We ran r2SCAN+rVV10 on ZrNbWN$_3$ (P$\bar{3}$m1, trigonal) and found that its electronic density of states near the Fermi level (within about 0.4 eV) is 0.366 states/eV per atom. When Y$_6$AlGaN$_2$ (Fm$\bar{3}$m, cubic) is calculated with HSE, the electronic density of states near the Fermi level (within about 0.4 eV) is 0.338 states/eV per atom. When Co$_2$ZnSi (Cmmm, orthorhombic) is calculated with HSE, the electronic density of states near the Fermi level (within about 0.4 eV) is 0.355 states/eV per atom. We ran HSE on MgAgZn4Al6 (C2/m) and found that its electronic density of states near the Fermi level (within about 0.4 eV) is 0.277 states/eV per atom and its max. Γ phonon freq. (computed cell) is 329.7 cm^-1. When Sc$_3$Ti$_3$Ru$_2$Al$_4$ (I4/mmm, tetragonal) is calculated with WC, the electronic density of states near the Fermi level (within about 0.4 eV) is 0.818 states/eV per atom. We ran GGA-PBEsol on MgRh$_2$In (R$\bar{3}$m, rhombohedral) and found that its electronic density of states near the Fermi level (within about 0.4 eV) is 0.382 states/eV per atom and its max. Γ phonon freq. (computed cell) is 286.1 cm^-1. When HfNiGe (Pnma, orthorhombic) is calculated with vdW-DF3-opt2, the electronic density of states near the Fermi level (within about 0.4 eV) is 0.394 states/eV per atom. When La3AlC (Pm-3m) is calculated with WC, the electronic density of states near the Fermi level (within about 0.4 eV) is 0.826 states/eV per atom. We ran r2SCAN+SOC on Hf$_3$As$_4$ (I$\bar{4}$3d, cubic) and found that its electronic density of states near the Fermi level (within about 0.4 eV) is 0.161 states/eV per atom. We ran HSE on V$_8$SiGe$_3$ (P422, tetragonal) and found that its electronic density of states near the Fermi level (within about 0.4 eV) is 0.485 states/eV per atom, its Hill-averaged shear modulus G$_H$ is 88.62 GPa, its Young's modulus (Voigt–Reuss–Hill average) is 231.0 GPa, its elastic stiffness constant C$_{11}$ is 292.0 GPa, its elastic stiffness constant C$_{12}$ is 187.9 GPa and its elastic stiffness constant C$_{13}$ is 111.4 GPa. We ran r²SCAN on B2 CoHf (Pm-3m) and found that its electronic density of states near the Fermi level (within about 0.4 eV) is 0.430 states/eV per atom, its spin polarization near E$_F$ is 64.67 %, its max. Γ phonon freq. (computed cell) is 187.9 cm^-1 and its max. atomic spin moment m$_s$ is 1.418 Bohr magnetons. When LaScS$_2$ (P4/mmm, tetragonal) is calculated with HSE, the electronic density of states near the Fermi level (within about 0.4 eV) is 0.506 states/eV per atom, the max. Γ phonon freq. (computed cell) is 333.2 cm^-1 and the enthalpy of mixing ΔH$_{mix}$ from the Fm$\bar{3}$m end members ScS and LaS is 186.3 meV per atom. When Al$_3$NiPt$_4$ (I4/mmm, tetragonal) is calculated with LDA, the electronic density of states near the Fermi level (within about 0.4 eV) is 0.423 states/eV per atom. When Zr$_2$Co (I4/mcm, tetragonal) is calculated with GGA-PBEsol, the electronic density of states near the Fermi level (within about 0.4 eV) is 1.170 states/eV per atom. We ran r²SCAN on Mn3FeAg2Al6 (I4mm) (remark: doubtful: the cell isn't fully relaxed) and found that its electronic density of states near the Fermi level (within about 0.4 eV) is 0.463 states/eV per atom, its spin polarization near E$_F$ is -21.13 %, its max. atomic spin moment m$_s$ is 3.115 Bohr magnetons and its enthalpy of mixing ΔH$_{mix}$ from the P4/mmm end members Fe$_2$AgAl$_3$ and Mn$_2$AgAl$_3$ is 4.996 meV per atom. When BaSrLaHfO6 (Cm) is calculated with GGA-PBEsol, the electronic density of states near the Fermi level (within about 0.4 eV) is 0.877 states/eV per atom and the max. Γ phonon freq. (computed cell) is 680.6 cm^-1.